Computed values

## PbSi2Ge3 (space group P3m1), +1.5% equibiaxial strain in (0001)
PBE results
perpendicular strain ε_⊥ along the (0001) normal: -0.866 %

## K4CrPtF12 (space group R-3m), +0.5% equibiaxial strain in (0001)
PBE results
perpendicular strain ε_⊥ along the (0001) normal: -0.452 %

## In8N5P3 (space group P3m1), -1.5% equibiaxial strain in (0001)
PBE results
perpendicular strain ε_⊥ along the (0001) normal: 1.111 %

## ScGe2SbTe5 (space group P3m1), -2% equibiaxial strain in (0001)
rev-vdW-DF2 results
perpendicular strain ε_⊥ along the (0001) normal: 1.612 %

## Cu3Fe3SSe5 (space group P3m1), +2% equibiaxial strain in (0001)
rev-vdW-DF2 results
perpendicular strain ε_⊥ along the (0001) normal: -1.729 %

## Ga2TeSe (space group P3m1), -1.6% equibiaxial strain in (0001)
r²SCAN+D3(BJ) results
perpendicular strain ε_⊥ along the (0001) normal: 0.813 %

## cinnabar HgTe, -1% equibiaxial strain in (0001)
PBE results
perpendicular strain ε_⊥ along the (0001) normal: 0.461 %

## SnMoS4 (space group P-6m2), +1.5% equibiaxial strain in (0001)
PBE+D3(BJ) results
perpendicular strain ε_⊥ along the (0001) normal: -0.651 %

## ScBi2GaO6 (space group R-3), -2% biaxial strain in the (0001) plane
PBEsol results
perpendicular strain ε_⊥ along the (0001) normal: 1.171 %

## GaAlPSb (space group P3m1), +3% equibiaxial strain in (0001)
PBEsol results
perpendicular strain ε_⊥ along the (0001) normal: -1.217 %

## CdZnSe2 (space group P6_3mc), -3% equibiaxial strain in (0001)
PBEsol results
perpendicular strain ε_⊥ along the (0001) normal: 2.263 %

## C5Si (space group P3m1), +1.5% equibiaxial strain in (0001)
PBEsol results
perpendicular strain ε_⊥ along the (0001) normal: -0.293 %

## MnB2 (space group P6/mmm), +3% equibiaxial strain in (0001)
PBEsol results
perpendicular strain ε_⊥ along the (0001) normal: -2.102 %

## VSnPtSe6 (space group P3m1), +2% equibiaxial strain in (0001)
rev-vdW-DF2 results
perpendicular strain ε_⊥ along the (0001) normal: -2.573 %

## Hf2ZrS5Se (space group P3m1), -0.75% equibiaxial strain in (0001)
r²SCAN+D3(BJ) results
perpendicular strain ε_⊥ along the (0001) normal: 0.331 %

## Ru5Rh (space group P-3m1), -2.4% equibiaxial strain in (0001)
PBE results
perpendicular strain ε_⊥ along the (0001) normal: 1.420 %

## hexagonal GeO2, -1.2% equibiaxial strain in (0001)
PBE results
perpendicular strain ε_⊥ along the (0001) normal: 0.610 %

## LaNi3 (space group R-3m), -0.5% biaxial strain in the (0001) plane
PBEsol results
perpendicular strain ε_⊥ along the (0001) normal: 0.447 %

## ScBi2AlO6 (space group R3), +1% equibiaxial strain in (0001)
PBE results
perpendicular strain ε_⊥ along the (0001) normal: -0.418 %

## CrVO3 (space group R3c), +0.5% equibiaxial strain in (0001)
PBEsol results
perpendicular strain ε_⊥ along the (0001) normal: -0.516 %

## EuMg2Bi2 (space group P-3m1), +0.8% equibiaxial strain in (0001)
PBEsol results
perpendicular strain ε_⊥ along the (0001) normal: -0.595 %

## Cr2AlNbSe6 (space group R3), +1.5% equibiaxial strain in (0001)
PBEsol results
perpendicular strain ε_⊥ along the (0001) normal: -1.562 %

## ZnSiN2 (space group R3m), +2.4% equibiaxial strain in (0001)
PBEsol results
perpendicular strain ε_⊥ along the (0001) normal: -1.215 %

## Ni4GeSi3 (space group R3), +2.4% equibiaxial strain in (0001)
r2SCAN results
perpendicular strain ε_⊥ along the (0001) normal: -2.572 %

## Bi2Te2Se (space group R-3m), -3% equibiaxial strain in (0001)
PBE+D3(BJ) results
perpendicular strain ε_⊥ along the (0001) normal: 3.355 %

## SnGe2Te3 (space group P-3m1), -2% equibiaxial strain in (0001)
PBEsol results
perpendicular strain ε_⊥ along the (0001) normal: 2.020 %

## hcp Ag (space group P6_3/mmc), -3% equibiaxial strain in (0001)
LDA results
perpendicular strain ε_⊥ along the (0001) normal: 2.907 %

## Zr3CN2 (space group P-3m1), -1% biaxial strain in the (0001) plane
PBEsol results
perpendicular strain ε_⊥ along the (0001) normal: 0.729 %

## Nb2W3C2N3 (space group P-6m2), -2% equibiaxial strain in (0001)
r2SCAN results
perpendicular strain ε_⊥ along the (0001) normal: 0.972 %

## W2SSeTe2 (space group P3m1), +1.5% biaxial strain in the (0001) plane
r²SCAN+D3(BJ) results
perpendicular strain ε_⊥ along the (0001) normal: -0.644 %

## CoNiIn (space group P3m1), +1% biaxial strain in the (0001) plane
PBEsol results
perpendicular strain ε_⊥ along the (0001) normal: -0.613 %

## MgZnO2 (space group P3m1), -2.25% equibiaxial strain in (0001)
PBEsol results
perpendicular strain ε_⊥ along the (0001) normal: 2.408 %